Computed values

bare monoclinic HfO2(-111), O atom (bonded to C, and to Hf of the surface; O-C 1.19 Å, O-surface Hf 2.32 Å) of intact adsorbed CoCp(CO)2, coverage 0.76 per nm²
functional: r²SCAN ΔSCF on r²SCAN+rVV10 geometries
remark: not checked against measurements
core-level O 1s binding-energy shift (relative to O bonded to C in gaseous CoCp(CO)2): -0.84 eV
initial-state part of the O 1s shift (relative to O bonded to C in gaseous CoCp(CO)2): 0.54 eV
final-state (screening) part of the O 1s shift (relative to O bonded to C in gaseous CoCp(CO)2): -1.38 eV

a-InGaZnO$_4$ (cooled at 270 K/ps) with interstitial H, 168-atom supercell, sample 5
functional: HSE06 + transition-state theory with r²SCAN prefactors
remark: a learned potential made the glass; the activation energy is too high, to judge by measurements
activation energy of the defect's diffusivity (charge +1, 100 to 400 °C): 0.87 eV
log10 of the diffusivity's Arrhenius prefactor in cm²/s (charge +1, 100 to 400 °C): -2.2

Ge(111) with every atop Ge site capped by one H atom, ordered monolayer of the alkene C12H7F17 (Ge-H* + R-CH=CH2 → Ge-CH2CH2R*, R = 1H,1H,2H,2H-perfluorodecyl), 2-molecule cell, 3.61 molecules/nm²
functional: rev-vdW-DF2
number of gauche bonds in the tails: 0 per cell
mean number of bonds to the surface: 1 per molecule
mean bond length from the molecule's C to the surface's Ge: 2.00 Å

corundum (Al$_2$O$_3$), Cl–Ge complex (ClO–GeAl), charge +1, spin 1/2, about C1 symmetry, nucleus: Ge with 5 O at 1.83 to 2.21 Å and 1 Cl at 2.38 Å, part of the defect and with the most spin
functional: HSE
remark: this charge is never the stable one
quadrupole coupling eQVzz/h of ⁷³Ge: 36.7 MHz
field-gradient asymmetry η: 0.83
net spin on the atom (in its Voronoi cell): 0.388 electrons
net s spin on the atom (in its PAW sphere): 0.398 electrons
net p spin on the atom (in its PAW sphere): 0.011 electrons
net d spin on the atom (in its PAW sphere): 0.001 electrons